Calculated properties

Within r²SCAN, GaAl2P3 [Cc] is found to have an E_form of -0.67 eV atom⁻¹.

Pd2Si [P-62m] was studied in r²SCAN, where its transport spin polarisation Pt (negative for minority spin) equals 0.00 %, its ħω_p (minimum over directions) equals 4.19 eV, its maximum plasma frequency over all directions equals 4.94 eV, its ρλ figure of merit equals 18.9 10⁻¹⁶ Ω m², its ρλ along the best axis equals 14.7 10⁻¹⁶ Ω m² and its highest ρλ among the transport axes equals 22.0 10⁻¹⁶ Ω m².

Within r²SCAN+rVV10, zinc-blende magnesium telluride is found to have a LTC in the direction of easiest heat flow at 300 K from the phonon Boltzmann equation at the r2SCAN level of 15.26 W m-1 K-1.

Within r²SCAN+rVV10, Ga₂MoO₆ [P4₂/mnm] is found to have a magnetic moment of 0.00 μ_B/atom.

ZrSi2O6 [C2/c] (temperature: 300) was studied in Boltzmann equation in the hybrid HSE06, where its mean phonon thermal conductivity at 300 K from Boltzmann transport with the HSE06 hybrid functional equals 3.31 W m-1 K-1, its κL along the lowest-κ direction at 300 K (HSE06, BTE) equals 2.47 W m-1 K-1, its max-to-min anisotropy ratio of the phonon thermal conductivity at 300 K from HSE06 BTE calculations equals 1.70, its HSE06-BTE average phonon linewidth normalized by frequency at 300 K equals 2.36 % and its κC/(κP + κC) at 300 K (phonon BTE, HSE06) equals 15.41 %.

KYTe₂ [R3̄m] was studied in HSE, where its computed bandgap energy equals 2.02 eV.

Within r²SCAN, the Mn₄RuAl₅(310) surface [P4/m] is found to have a work function of 4.53 eV.

The (20-1) surface of Sr2Au3Bi [P21/m] was studied in GGA-PBEsol, where its work function equals 2.96 eV.

cubic sodium chlorate was studied in r²SCAN, where its mass density equals 2.53 g/cm³, its energy above the lowest-energy combination of other phases equals 121 meV per atom and its crystal binding energy relative to isolated atoms equals 2.91 eV atom⁻¹. Experiment gives it a density of 2.5 g/cm³ (given as specific gravity).

TbAgSn [P6₃mc] was studied in r²SCAN (remark: 4f moments left out), where its magnetic moment equals 0.00 μ_B/atom.

Within Boltzmann equation in r²SCAN+rVV10, with In's mass set to 69.7, cadmium indium selenide [I4̄2m] (temperature: 300, mass of: In, mass: 69.7) is found to have an off-diagonal share of the phonon thermal conductivity at 300 K from r2SCAN Boltzmann transport with one atomic species assigned a different mass of 2.09 %, a four-phonon contribution to the total scattering rate of heat-carrying phonons at 300 K with one element's mass modified (BTE, r2SCAN) of 12.1 %, a phonon MFP at 50% κL accumulation at 300 K from the r2SCAN BTE with the atomic mass of one element modified of 46.4 nm, a lattice thermal conductivity along the a axis at 300 K from the Boltzmann transport equation in r2SCAN with the atomic mass of one element changed of 4.80 W m-1 K-1, a κl,b (300 K, BTE, r2SCAN, mass substitution on one element) of 4.80 W m-1 K-1 and a r²SCAN Boltzmann transport lattice thermal conductivity κ_lat along c at 300 K with an artificial mass for one element of 3.29 W m-1 K-1.

Within r²SCAN+rVV10, wurtz-stannite Li₂CdGeO₄ is found to have an E_form of -1.97 eV atom⁻¹.